Calculated properties

Q: What does ωB97X-D3(BJ) (ωB97X-V for some structures) give for the protolytic elimination of HBr from WBr5 + HCOOH to form W(HCOO)Br4 in the gas phase?
A: The ΔSr(T = 298 K, P = 1 bar) is -32.5 J/(mol K) and the reaction zero-point energy change ΔE_ZPE is -11.1 kJ mol⁻¹.

Q: What does rev-vdW-DF2 give for Ni(PF3) on nickel-terminated δ-Ni2Si(100) (axes b < a < c) with a pre-existing PF3 coverage of 1.9 per nm² (A = 1.05 nm²)?
A: The net QTAIM charge on the adsorbate is -0.13 e, the ΔΦ_ads is 0.12 eV and the highest unscaled harmonic adsorbate frequency ω_max is 828 1/cm.

Task: estimate the ωB97X-D3(BJ) result for the gas-phase HfH2I2···BH3 adduct formed prior to ligand exchange to HfH3I and BH2I (calculated as a singlet).
Answer: boron–iodine distance for the bond that the reaction forms 4.19 Å and MBO(B–I) for the bond formed during the reaction 0.00

Q: What does r2SCAN+rVV10 on rev-vdW-DF2 geometries give for an ordered monolayer of the thiol C10H5F17S (R-SH → RS* + H*, R = 1H,1H,2H,2H-perfluorodecyl, H* on a surface anion) on bare AlN(10-10) (remark: not checked against measurements; a small difference, which magnifies errors; at one density or more, a packing with broken molecules is lower, so the layer may not last)?
A: The ΔE_rxn per additional molecule for a coverage change from 2.16 to 2.59 nm⁻² (exothermic if negative) is -2.8 eV and the ΔE_rxn per additional molecule for a coverage change from 2.59 to 3.24 nm⁻² (exothermic if negative) is -4.5 eV.